## gaseous AlMe2(CH2Ph), name: (benzyl)dimethylaluminium
PBE0-D3(BJ)//ωB97X-D3(BJ) results
first vertical ionization energy: 7.94 eV
adiabatic ionisation potential (AIP): 7.41 eV

## interstitial Y atom in amorphous hydrogenated silicon nitride, a-SiN:H, containing 20 at.% H, charge state 0, averaged over the lowest-energy site in each cell
r2SCAN+rVV10 on r2SCAN geometries results
remark: not checked against measurements; the glass is a bond-switching model; the guest binds to a flaw of the glass in some cells
dissolution energy relative to bulk Y: -1.27 eV
solution energy relative to a free yttrium atom: -5.60 eV

## GaN, substitutional Re on the Ga site
HSE06 results
remark: spin-orbit coupling matters here, and is left out; less sure for a partly filled d or f shell; a charge may not be stable; the host's gap may be too narrow
(4+/3+) level relative to the valence band maximum: 0.19 eV
(4+/3+) level's depth below the conduction band minimum: 3.02 eV

## Si nitride Si-N bond cleavage by HF2⁻ (Si(OH)3-NHSiF3 cluster, aqueous phase), 1 M etchant, 3 more waters treated explicitly, associative channel
LC-ωPBE-D3(BJ)/SMD//B3LYP-D4 results
remark: this method missed its lab check; a lower path may exist; ωB97M-V's Si-N barriers are far below those from measured etch rates
ΔG‡ at 25 °C (maximum rise in G from the reactants or any prior minimum): 78.2 kJ mol⁻¹
log10(k_Eyring/s⁻¹) per bond at 25 °C with 1 mol/L etchant: -0.9

## sapphire (Al2O3), defect pair of substitutional Cl on the O site and interstitial H, charge +1, spin 1/2, about C1 symmetry, nucleus: Cl with 4 Al at 2.14 to 2.26 Å, part of the defect, 3.64 Å from the atom with the most spin
DD-PBE0 on HSE06 geometries results
remark: this charge is never the stable one; the isotropic part lacks core polarization
isotropic part of the ³⁵Cl hyperfine interaction: -0.43 MHz
anisotropic HFCC b for ³⁵Cl (A∥ = a_iso + 2b): 0.09 MHz

## CHNH2 surface species on a CoSi2(111) slab with silicon termination
r2SCAN+rVV10//rev-vdW-DF2 results
remark: the same calculation in rev-vdW-DF2 missed its lab check
formation energy E_f with respect to gaseous CH4, NH3 and H2: 1.26 eV

## polar orthorhombic Hf0.5Zr0.5O2 (space group 29) with a cation-site Si fraction of 6.25%, (111) film with εxx = εyy = -1% in the film plane, one quasirandom Hf15Zr15Si2O64 supercell, monodomain, index 1 for the long axis, index 3 for the polarization direction relative to fluorite
r2SCAN+rVV10 results
piezoelectric tensor component e33 at fixed internal coordinates: 0.54 C/m²
internal-relaxation part of the piezoelectric stress coefficient e33: -2.72 C/m²
clamped-ion C33: 463 GPa

## clean Au(111), ordered monolayer of the phosphonic acid C6H7O3P (R-PO(OH)2 → RPO3H* + ½ H2, R = phenyl), grafting density 3.92 molecules/nm², 2 per simulation cell
r2SCAN+rVV10 on rev-vdW-DF2 geometries results
remark: not checked against measurements; without the herringbone reconstruction
SAM formation energy per molecule vs the unfunctionalized surface and gas-phase precursor (negative if exothermic): -0.91 eV
substrate work function before coating: 5.30 eV

## S substituting for Si at the coincidence interface of Si-terminated CoSi2(111) with Ti(0001), one solute atom per 0.86 nm², matched at 7:12 surface cells, rotated by 10.9°, Ti strained by -2.2% and -2.2%
PBEsol results
remark: the same calculation in r2SCAN missed its lab check; an idealized interface, with no sites tried inside the Ti; the partner has distorted; the fracture surfaces are metastable; the interface was relaxed in a higher electronic state; the conductor would break within itself first
Rice-Wang change in work of separation per solute atom, solute on the CoSi2 fracture surface (negative if embrittling): -0.11 eV

## clean Ru(0001), reaction RuO4 → RuO3* + O* at a full inhibitor layer of methanethiol (bound by MeSH → CH3S* + ½ H2; 6.3 per nm²), less one molecule per cell,, 1.57 nm² surface unit cell, gas-phase pressure of 10 Pa
transition-state theory on optB88-vdW//r2SCAN+rVV10 results
remark: not checked against measurements; from a constrained structure, not a true saddle; the inhibitors move aside, over an unknown barrier; with estimated vibrations
log10 of the reaction probability at 250 °C: 0.0

## Al(N(CH3)2)2* + TiCl4* → Al(N(CH3)2)2Cl* + TiCl3* on the Al-terminated γ-TiAl(110) surface
optB88-vdW//rev-vdW-DF2 results
remark: the same calculation in rev-vdW-DF2 missed its lab check; the program warned about an electronic state; close to its periodic image, so may depend on the cell's size; a lower minimum lies just before the saddle
energy barrier measured from the isolated adsorbed reactants: 0.41 eV

## the gas-phase dissociative ionization e⁻ + CF4 → CF3⁺ + F + 2 e⁻
r2SCAN-D4//ωB97X-D3(BJ) results
thermodynamic energy threshold E_thr at 0 K: 14.51 eV